Simulation summary

Ag3NO3Se [#161] | hybrid DFT (HSE06) | cell volume per atom: 15.7 A^3/atom
F15Ho4Li3 [#51] | DFT (r2SCAN) | ΔEf: -4.11 eV/atom
Al3In2Sb5 [#5] | r2SCAN+rVV10 | cell volume per atom: 31.2 A^3/atom
Na3O8Ti4 [#166], double counting: following, bands: r2scan, kelvin: 600, wavelength: 633 | r2SCAN+DMFT at 600 K with no U on the anions | calculated paramagnetic-state gap in the dynamical mean-field theory calculation of optical properties: 0.0 eV | 633 nm optical reflectivity within DMFT: 5 % | α(633 nm) from DMFT: 3.8 per μm | DMFT optical spectral weight below 0.5 eV relative to band theory: 65 % | α_sol (flat metal surface, DMFT): 77 % | T_vis of a 10 nm film from DMFT: 95 %